adsorbate-free Co(0001), C atom (bonded to 3 H and Si; one of 3 alike) of intact adsorbed SiMe3(NMe2), at a coverage of 1.19/nm² / r2SCAN ΔSCF on r2SCAN+rVV10 geometries (remark: not checked against measurements) / initial-state part of the C 1s shift (relative to C bonded to 3 H and Si in gaseous SiMe3(NMe2), after adding the adsorbate-free surface's work function) 1.49 eV
clean TiN(100), C atom (in C2H6N; bonded to 3 H and N; one of 2 alike) of the adsorbed product of the step SiMe3(NMe2) → SiMe3* + NMe2*, at a coverage of 0.86/nm² / r2SCAN ΔSCF on r2SCAN+rVV10 geometries (remark: not checked against measurements; the product may have lower forms) / initial-state part of the C 1s shift (relative to C bonded to 3 H and N in gaseous SiMe3(NMe2), after adding the adsorbate-free surface's work function) -0.05 eV
clean AlN(10-10), C atom (in C2H3O2; bonded to 2 O and C) of reacted acetic acid (split into C2H3O2 (on Al) and H (on N)), at a coverage of 1.08/nm² / r2SCAN ΔSCF on r2SCAN+rVV10 geometries (remark: not checked against measurements; other products may be lower) / initial-state part of the C 1s shift (relative to C bonded to 2 O and C in gaseous AcOH) 1.19 eV
bare RuAl(110), C atom (bonded to 2 H, N and C; one of 2 alike) of intact adsorbed HNEt2, coverage 1.00 per nm² / r2SCAN ΔSCF on r2SCAN+rVV10 geometries (remark: not checked against measurements) / initial-state part of the C 1s shift (relative to C bonded to 2 H, N and C in gaseous HNEt2, after adding the adsorbate-free surface's work function) 1.82 eV
adsorbate-free Ir(111), C atom (in C14H17Ru; bonded to H, 2 C and Ru; one of 7 alike) of the adsorbed product of the step Ru(EtCp)2 → C14H17Ru* + H* (Ru(EtCp)2 dissociates at a C-H bond of an ethyl's CH3), at a coverage of 0.98/nm² / r2SCAN ΔSCF on r2SCAN+rVV10 geometries (remark: not checked against measurements; the product may have lower forms) / initial-state part of the C 1s shift (relative to C bonded to H, 2 C and Ru in gaseous Ru(EtCp)2, 1.43, 1.43 and 2.18 Å from its heavy neighbours, after adding the adsorbate-free surface's work function) 1.98 eV
Si0.5Ge0.5(100)-(2×1), with one H on each dimer atom, C atom (bonded to 2 N, and to Si of the surface) of intact adsorbed 1,3-dimethylimidazol-2-ylidene, coverage 0.82 per nm² / r2SCAN ΔSCF on r2SCAN+rVV10 geometries (remark: not checked against measurements; one random arrangement of the alloy; at best metastable, as a reacted form is lower; a bond of the surface opens) / initial-state part of the C 1s shift (relative to C bonded to 2 N in gaseous IMe) 3.79 eV
Ru(0001), with a quarter layer of O in hcp hollows (2×2), C atom (bonded to 3 H and Si; C-Si 1.86 Å; one of 2 alike) of intact adsorbed SiMe3(NMe2), coverage 0.99 per nm² / r2SCAN ΔSCF on r2SCAN+rVV10 geometries (remark: not checked against measurements) / initial-state part of the C 1s shift (relative to C bonded to 3 H and Si in gaseous SiMe3(NMe2), after adding the adsorbate-free surface's work function) 1.35 eV
adsorbate-free Mo(110), C atom (bonded to H, 2 C and Zr; one of 5 alike) of intact adsorbed ZrCp(NMe2)3, at a coverage of 0.89/nm² / r2SCAN ΔSCF on r2SCAN+rVV10 geometries (remark: not checked against measurements) / initial-state part of the C 1s shift (relative to C bonded to H, 2 C and Zr in gaseous ZrCp(NMe2)3, after adding the adsorbate-free surface's work function) 1.67 eV